[DFT (PBE)] rock-salt scandium antimonide [#225] (remark: without LO-TO splitting): highest Γ-point phonon frequency = 207 cm^-1
[revTPSS] NbHfPb2O6 [#123], at 9 GPa: computed band gap Eg = 0.0 eV